Simulation summary

crystal; space group; system; functional; remark; result
one Zn atom on free-standing monolayer 1H-MoSe2 with a vacancy of one Mo and three of its Se neighbours (cut from the upper face); -; -; r2SCAN+rVV10; this method missed its lab check; "binding energy at the most stable site, relative to the free atom (positive = bound) 1.87 eV; E_TS (through-sheet penetration, free atom = 0) -1.69 eV; adsorption energy at the most stable site relative to bulk Zn, negative if more stable than the bulk -0.19 eV; transition-state energy for passing through the sheet, relative to bulk Zn 0.00 eV; energy at the most stable site relative to an adatom on the pristine sheet -1.67 eV; saddle-point energy for permeation through the sheet, relative to an adatom on the pristine sheet -1.49 eV"
one V atom on freestanding graphene with a single C vacancy surrounded by 3 substitutional N atoms in place of its rim atoms; -; -; r2SCAN+rVV10; this method missed its lab check; "binding energy at the most stable site, relative to the free atom (positive = bound) 6.05 eV; E_TS (through-sheet penetration, free atom = 0) -3.35 eV; adsorption energy at the most stable site relative to bulk V, negative if more stable than the bulk -1.14 eV; transition-state energy for passing through the sheet, relative to bulk V 1.56 eV; energy at the most stable site relative to an adatom on the pristine sheet -4.97 eV; saddle-point energy for permeation through the sheet, relative to an adatom on the pristine sheet -2.27 eV"
one gallium atom on an unsupported, defect-free monolayer of 1H-MoS2; -; -; rev-vdW-DF2 on r2SCAN+rVV10 geometries; the same calculation in r2SCAN+rVV10 missed its lab check; "binding energy at the most stable site, relative to the free atom (positive = bound) 1.31 eV; E_TS (through-sheet penetration, free atom = 0) 3.93 eV"
one gold atom on an unsupported, defect-free monolayer of 1H-MoTe2; -; -; HSE06+rVV10 on r2SCAN+rVV10 geometries; the same calculation in r2SCAN+rVV10 missed its lab check; "binding energy at the most stable site, relative to the free atom (positive = bound) 1.25 eV; E_TS (through-sheet penetration, free atom = 0) 0.48 eV"
Mo; Im-3m; F-O pair (F off-centre on a vacant Mo site and interstitial O), 108-site supercell, 2.23 Å apart, sharing no host neighbours, F beside 3 Mo, O beside 5 Mo; r2SCAN meta-GGA; "not checked against measurements; may include binding to the vacancy beside F; the interaction reaches far, so further shells and periodic images may matter"; binding energy E_b (positive values indicate an attractive interaction) 2.141 eV
Al; Fm-3m; substitutional-interstitial Mn-N pair (Mn on the Al site), separated by 4.33 Å, 1 host atom adjacent to both, 4 Al around N, 108-site supercell; RPBE on rescaled r2SCAN geometries; "not checked against measurements; takes r2SCAN's k-mesh correction, which is too large for this functional; may not be converged with the k-mesh"; binding energy E_b (positive values indicate an attractive interaction) 0.078 eV
one Cr atom on free-standing graphene with a six-atom hole (one ring) whose 6 rim atoms each carry one F; -; -; rev-vdW-DF2 on r2SCAN+rVV10 geometries; "the same calculation in r2SCAN+rVV10 missed its lab check; a lower state that displaces an atom of the sheet isn't counted"; "binding energy at the most stable site, relative to the free atom (positive = bound) 0.62 eV; energy at the most stable site relative to an adatom on the pristine sheet -0.21 eV"
one Rh atom on free-standing monolayer h-BN with a divacancy; -; -; rev-vdW-DF2 on r2SCAN+rVV10 geometries; the same calculation in r2SCAN+rVV10 missed its lab check; "binding energy at the most stable site, relative to the free atom (positive = bound) 7.98 eV; E_TS (through-sheet penetration, free atom = 0) -7.21 eV; energy at the most stable site relative to an adatom on the pristine sheet -6.65 eV; saddle-point energy for permeation through the sheet, relative to an adatom on the pristine sheet -5.88 eV"
single Sn adatom on a free-standing pristine 1T-TiS2 monolayer; -; -; rev-vdW-DF2 on r2SCAN+rVV10 geometries; the same calculation in r2SCAN+rVV10 missed its lab check; "binding energy at the most stable site, relative to the free atom (positive = bound) 3.52 eV; E_TS (through-sheet penetration, free atom = 0) 0.72 eV"
one Ga atom on free-standing monolayer 1H-MoSe2 with two Se vacancies, one in each face and as close as they can be; -; -; r2SCAN+rVV10; this method missed its lab check; "binding energy at the most stable site, relative to the free atom (positive = bound) 2.41 eV; E_TS (through-sheet penetration, free atom = 0) -0.41 eV; adsorption energy at the most stable site relative to bulk Ga, negative if more stable than the bulk 0.62 eV; transition-state energy for passing through the sheet, relative to bulk Ga 2.62 eV; energy at the most stable site relative to an adatom on the pristine sheet -1.17 eV; saddle-point energy for permeation through the sheet, relative to an adatom on the pristine sheet 0.84 eV"
single Mn atom on free-standing ML 1T-ZrS2 with a top-bottom S vacancy pair at the shortest possible separation; -; -; r2SCAN+rVV10; "this method missed its lab check; includes a lasting relaxation of the sheet; the empty opening is metastable"; "binding energy at the most stable site, relative to the free atom (positive = bound) 2.93 eV; E_TS (through-sheet penetration, free atom = 0) -1.28 eV; adsorption energy at the most stable site relative to bulk Mn, negative if more stable than the bulk 0.53 eV; transition-state energy for passing through the sheet, relative to bulk Mn 2.18 eV; energy at the most stable site relative to an adatom on the pristine sheet -0.12 eV; saddle-point energy for permeation through the sheet, relative to an adatom on the pristine sheet 1.53 eV"
single Ni atom on suspended pristine single-layer 1H-WSe2, 4% biaxial tension applied; -; -; HSE06+rVV10 on r2SCAN+rVV10 geometries; the same calculation in r2SCAN+rVV10 missed its lab check; "binding energy at the most stable site, relative to the free atom (positive = bound) 2.57 eV; E_TS (through-sheet penetration, free atom = 0) -1.66 eV"